orthorhombic LaThW2B8 (Amm2); revTPSS (remark: doubtful: it includes the strain energy of another functional's geometry); enthalpy of mixing ΔH_mix from the Cmmm end members ThWB4 and LaWB4 -4.090 meV atom⁻¹